We ran revTPSS on ordered Cd0.2Hg0.8Se (I-4) and found that its formation energy from the elements is -0.23 eV per atom.
We ran MACE-MPA-0 (machine-learned potential) on ruthenium iron phosphide (RuFeP4) (P2/m) and found that its formation energy from the elements is -0.57 eV per atom.
When DyIBr (P21/m) is calculated with rVV10, the formation energy from the elements is -1.97 eV per atom.
We ran mBEEF on tungsten iron boride (WFeB2) (Pnma) (remark: doubtful: it includes the strain energy of another functional's geometry) and found that its formation energy from the elements is -0.14 eV per atom.